cobalt(II) chromate (CoCrO4) (Cmcm)
functional: r2SCAN+U
compression modulus: 79 GPa

4H-ZnS (P63mc)
functional: AMSET without the carriers' screening of phonons (r2SCAN's bands fitted to HSE06's, with spin-orbit coupling)
polar optical phonon (POP) fraction of intrinsic electron scattering at 600 K: 96 %
AMSET n-type PF_best/PF_worst at 600 K and the optimal doping for the best axis: 1.1
maximum n-type power factor along the best axis at 600 K (AMSET): 3.8 μW/(cm K²)
σ (AMSET, ne = 10¹⁹ cm⁻³, T = 600 K): 97 S/cm
AMSET carrier mobility at an n-type doping level of 10¹⁹ cm⁻³ and T = 600 K: 60 cm² V⁻¹ s⁻¹

LuAsO4 (I41/amd)
functional: G₀W₀@r2SCAN (with r2SCAN's spin-orbit coupling added)
theoretical lowest direct energy gap at the G0W0 level including spin–orbit interaction: 7.09 eV
theoretical energy of the minimum direct gap above Eg in G₀W₀ with SO coupling: 0.09 eV

HfAsH (P-6m2)
functional: r2SCAN+rVV10
magnetic moment per atom: 0.00 μ_B/atom

Ti5Ga3O(10-12) slab (P6_3/mcm)
functional: r2SCAN
work function Φ: 4.17 eV

ZnAlON (Pmc2_1)
functional: r2SCAN+rVV10
theoretical density: 4.63 g/cc
energy relative to competing phases: -3 meV atom⁻¹
E_coh: 5.00 eV/atom

RbNb2PS10 (Pc)
functional: HSEsol
theoretical minimum direct band gap: 2.50 eV
theoretical band gap including spin-orbit coupling: 2.50 eV
theoretical density: 3.04 g/cc
energy relative to competing phases: -22 meV atom⁻¹

SrZnH4(001) slab (I4_1/a)
functional: r2SCAN
valence band maximum below the vacuum level: 5.31 eV

bcc chromium metal(100) slab
functional: r2SCAN
surface energy: 2.42 J m-2
measured: Cr (bcc, Im-3m): mean surface energy = 2.2 J/m²

MoTeSe (P-3m1)
functional: r2SCAN+rVV10
formation enthalpy: -0.50 eV/atom

SrZn2Ge2(112) slab (I4/mmm)
functional: r2SCAN
surface energy: 0.69 J m-2

Sr3Bi2Nb3O14 (P-1)
functional: r2SCAN
shear modulus G: 28 GPa
Young's modulus (Y): 73 GPa

YbCu3Mn4O12 (Im-3)
functional: r2SCAN+U
formation enthalpy: -1.79 eV/atom

TaW2 (Fmmm)
functional: r2SCAN+rVV10
compression modulus: 284 GPa

Ba2Mg2CuP3 (P63/mmc)
functional: r2SCAN+rVV10
max. AOFM for longitudinal acoustic waves: 6.63 10⁻¹⁵ s³/kg
largest Brillouin scattering figure of merit n⁷p²/ρv: 503 10⁻⁹ m² s/kg
pressure coefficient of the mean refractive index: 4.80 10⁻³ per GPa
max. stress optical coefficient (SOC): 12.92 per TPa

LiMn2O(PO4)2 (Pnma)
functional: r2SCAN+U
theoretical density: 3.37 g/cc
energy relative to competing phases: 27 meV atom⁻¹

VNi15Al4 (P4/mmm)
functional: r2SCAN
formation enthalpy: -0.40 eV/atom

Ca2Cu3Ga6 (R-3c)
functional: r2SCAN
intermediate-to-maximum principal plasma frequency ratio: 0.75
planar-surface αs: 37 %
luminous transmittance in daylight (10 nm film): 13 %
quasi-static Q_LSPR (−ε1/ε2) at 633 nm: 0.09
reflectance R at λ = 633 nm: 64 %
polarization contrast in reflectance at 633 nm: 3 points

Sr4Cd2N (I4_1/amd)
functional: r2SCAN
maximum on-site magnetic moment: 0.14 μB
magnetisation μ0M: 0.00 T
magnitude of the spin polarisation of the Fermi-level density of states: 0.00 %

Sc5TeSe5 (C2/m)
functional: r2SCAN
compression modulus: 69 GPa

Sr3Rh8B6(011) slab (Fmmm)
functional: r2SCAN
work function Φ: 3.11 eV

sodium triniobate (NaNb3O8) (Pmmn), (001) surface plane
functional: r2SCAN
surface energy: 0.21 J m-2

BaAg2Au4 (I4/mmm)
functional: r2SCAN
compression modulus: 84 GPa

SrNdCrO4 (I4mm)
functional: HSE06
remark: 4f levels left out
theoretical minimum direct band gap: 3.98 eV

Zr2CN (R-3m)
functional: r2SCAN
shear modulus G: 180 GPa
Young's modulus (Y): 435 GPa

CrTeBr (Pmmn)
functional: r2SCAN+rVV10
formation enthalpy: -0.71 eV/atom

Th2Ta3Si4 (P2_1/c)
functional: r2SCAN
formation enthalpy: -0.68 eV/atom

Pt3Si2(130) slab (Cmcm)
functional: r2SCAN
surface energy: 1.14 J m-2

Ag2MgGeTe4 (I-4)
functional: r2SCAN+rVV10
formation enthalpy: -0.29 eV/atom

CaGe(BO3)2 (R-3)
functional: r2SCAN with the gap of HSE06, with independent particles
highest principal refractive index n_max (λ → ∞): 1.75
Wemple–DiDomenico oscillator energy: 12.7 eV

Zr5Os (C2/m)
functional: r2SCAN, for the best-conducting or the mean polarisation
remark: above a zero of ε1 at 1.51 eV that is too damped to count
energy ħω_pl of the lowest plasma resonance (highest-conductivity or mean polarisation): 17.13 eV

ZrAuCd (P6_3/mmc)
functional: r2SCAN
magnetic moment per atom: 0.00 μ_B/atom